Simulation summary

According to r2SCAN, orthorhombic TlCm3O6 (Cmc21) has a field gradient Vzz (Tl) of -24.8 ×10²¹ V/m² and a field gradient's asymmetry (Tl) of 0.38.
At the r2SCAN level, W8Mn (I4/mmm) shows a volume of 16 Å³ per atom.
According to r2SCAN, Ca2Ni9Ga (Cmmm) has a shear modulus of 67.4 GPa, a Young's modulus of 173 GPa, a Poisson ratio of 0.29, a density of 6.88 g/cm³, a hydrostatic bulk modulus of 135 GPa and a universal anisotropy index of 0.13.
At the r2SCAN level, cubic Zn4P6N12S (I-43m) shows a shear modulus of 87.4 GPa, a Young's modulus of 223 GPa, a Poisson ratio of 0.28, a density of 3.93 g/cm³, a hydrostatic bulk modulus of 165 GPa and a universal anisotropy index of 0.22. Experimentally, Zn4P6N12S (I-43m) has a density of 3.86 g/cm³ (cubic, X-ray density from lattice parameter).
According to r2SCAN, Zr2Rh3Au (P-3m1) has a mean Bader charge (Zr) of 1.73 e, a mean Bader charge (Rh) of -0.90 e and a mean Bader charge (Au) of -0.77 e.
According to r²SCAN+U+rVV10, monoclinic Mn2RhI6 (C2/m) has an energy of formation of -0.6 eV per atom.
According to r2SCAN, orthorhombic CaCu5Si2 (Immm) has an interband ε2 (0.5 eV) of 40, an interband ε2 (0.75 eV) of 41, an interband ε2 (1 eV) of 28, an interband ε2 (1.25 eV) of 18, an interband ε2 (1.5 eV) of 16 and an interband ε2 (2 eV) of 11.
At the r2SCAN level, Hf2Pd3Cu3 (R32) shows a bulk modulus of 170 GPa.
According to r2SCAN, YZr2Ag (P4mm) has a nearest neighbours (Zr–Ag) of 2.99 Å, a nearest neighbours (Zr–Zr) of 3.13 Å and a nearest neighbours (Y–Ag) of 3.17 Å.
According to r2SCAN, cubic HfCo4Ir (F-43m) has a log moment slope with log volume of 0.68 and a hydrostatic bulk modulus of 223 GPa.
According to r²SCAN+SOC, Rb5InI6 (C2/m) has a valence spin splitting of 0.00 meV, a valence spin splitting coefficient α of 0.00 eV Å, a conduction spin splitting of 0.00 meV and a conduction spin splitting coefficient α of 0.00 eV Å.
At the r²SCAN+rVV10 level, CsNaSnBr4 (P21/m) shows a nearest neighbours (Na–Br) of 2.70 Å, a nearest neighbours (Sn–Br) of 2.79 Å and a nearest neighbours (Cs–Br) of 3.39 Å.
At the r²SCAN+rVV10 level, C19H18O3 (Cc) shows an electrons per atom (filled shells, C 2p) of 2.8, a band centre from the valence band top (filled shells, C 2p) of -5.39 eV, an electrons per atom (filled shells, H 1s) of 0.7, a band centre from the valence band top (filled shells, H 1s) of -5.98 eV, an electrons per atom (filled shells, O 2p) of 4.2 and a band centre from the valence band top (filled shells, O 2p) of -5.00 eV.
According to r2SCAN, trigonal Ni10SnP3 (P-3m1) has an elastic constant (C11) of 292 GPa, an elastic constant (C12) of 168 GPa, an elastic constant (C13) of 168 GPa, an elastic constant (C33) of 268 GPa, an elastic constant (C44) of 61.3 GPa and an elastic constant (C14) of 11.1 GPa.
At the r2SCAN level, orthorhombic Y3Au2Zn9 (Immm) shows an interband ε2 (3 eV) of 9.7 and an interband ε2 (5 eV) of 7.8.
According to r2SCAN, MoZn5Al8 (I-4m2) has a resistivity times mean free path along worst axis of 25.4 ×10⁻¹⁶ Ω m².
At the r2SCAN level, orthorhombic YPdSn (Pnma) shows an energy of formation of -1.0 eV per atom.
According to r²SCAN+rVV10 shifted to the HSE06 gap, hexagonal BN has a refractive index at 589 nm (across c) of 2.12 and a refractive index at 589 nm (along c) of 1.69. In the lab, it shows a refractive index of 2.1 (hexagonal (h-BN), in the basal plane) and a refractive index of 1.75 (hexagonal (h-BN), along c).
At the r2SCAN level, Nb3PTe3 (P63/m) shows a resistivity times mean free path along worst axis of 65.0 ×10⁻¹⁶ Ω m².
At the r2SCAN level, monoclinic Pd3Ag2Se2 (C2/m) shows an energy of formation of -0.2 eV per atom.
According to r2SCAN, orthorhombic Sc3Ag9Zn2 (Immm) has a resistivity times mean free path along worst axis of 17.4 ×10⁻¹⁶ Ω m².
At the r2SCAN level, NaCuZrSe2S (C2/m) shows a mean electron mass of 0.83 electron masses.
At the r²SCAN+U level, rhombohedral Ba4Mn3TiO12 (R-3m) shows a volume of 13 Å³ per atom.
At the r2SCAN level, orthorhombic Ba3Ga2SnGe (Imm2) shows a field gradient Vzz (Sn) of -9.32 ×10²¹ V/m², a field gradient's asymmetry (Sn) of 0.77, a field gradient Vzz (Ge) of 7.16 ×10²¹ V/m², a field gradient's asymmetry (Ge) of 0.93, a quadrupole coupling size (Ge) of 33.9 MHz and a highest NQR line (Ge) of 5.23 MHz.
At the r2SCAN level, orthorhombic Ca2CuUS5 (Cmc21) shows a mean Bader charge (Ca) of 1.54 e, a mean Bader charge (Cu) of 0.50 e, a mean Bader charge (U) of 2.15 e and a mean Bader charge (S) of -1.15 e.
According to r²SCAN+U, CuCrRuO6 (Cc) has an energy of formation of -1.2 eV per atom.
According to r²SCAN+rVV10, monoclinic MnPd3Te8 (C2/m) has a net moment of 0.0 μB per atom.
At the HSE06 level, rhombohedral SrCd3(CO3)4 (R32) shows a calculated band gap of 5.1 eV.
According to r²SCAN+rVV10, monoclinic Ba2AsTe4 (P21/m) has a volume of 36 Å³ per atom.
According to r²SCAN+rVV10, monoclinic RhICl2 (C2/m) has a hole density of states mass of 1.6 m_e, an effective density of valence states at 300 K of 5e+19 per cm³ and a distance to the next valence band of 0.66 eV.
According to HSE06, orthorhombic Ba2HoInS5 (Cmc21) (remark: 4f levels left out) has a calculated band gap of 2.7 eV.
According to r²SCAN+rVV10, monoclinic C7H4NO4Rh (P21/c) has an electrons per atom (filled shells, C 2p) of 2.5, a band centre from the valence band top (filled shells, C 2p) of -6.25 eV, an electrons per atom (filled shells, O 2p) of 4.5 and a band centre from the valence band top (filled shells, O 2p) of -6.14 eV.